MgZn2Se3 (Cc), (33-1) surface
functional: r²SCAN
surface formation energy: 0.46 J/m2

MgV2O5 (Cmcm)
functional: r2SCAN+U, with HSE06's ε∞
maximum phonon frequency ω_max at Γ (with NAC): 1091 cm^-1
largest principal refractive index: 1.87